Computed values

According to binary-encounter-Bethe (BEB) theory on Hartree-Fock orbitals with an ωB97M-V threshold, gaseous RhH(CO)2 (name: dicarbonylhydridorhodium) (remark: not checked against measurements; Hartree-Fock's electronic state may differ from DFT's) has a σ_max (total electron-impact ionization) of 11.3 Å² and an electron ionization (EI) cross-section peak energy of 88 eV. According to binary-encounter-Bethe (BEB) theory on Hartree-Fock orbitals with an ωB97M-V threshold, gaseous Rh(N2) (name: (dinitrogen)rhodium) (remark: not checked against measurements; Hartree-Fock's electronic state may differ from DFT's) has a σ_max (total electron-impact ionization) of 8.11 Å² and an electron ionization (EI) cross-section peak energy of 80 eV. According to binary-encounter-Bethe (BEB) theory on Hartree-Fock orbitals with an ωB97M-V threshold, gaseous Ni(CO)3(SMe2) (name: tricarbonyl(dimethyl sulfide)nickel) (remark: not checked against measurements; its ionization threshold is unsure; Hartree-Fock's electronic state may differ from DFT's) has a σ_max (total electron-impact ionization) of 19.0 Å² and an electron ionization (EI) cross-section peak energy of 96 eV. At the binary-encounter-Bethe (BEB) theory on Hartree-Fock orbitals with an ωB97M-V threshold level, gaseous NbO(OMe)3 (name: trimethoxooxoniobium) (remark: not checked against measurements; Hartree-Fock's electronic state may differ from DFT's) shows a σ_max (total electron-impact ionization) of 17.4 Å² and an electron ionization (EI) cross-section peak energy of 90 eV.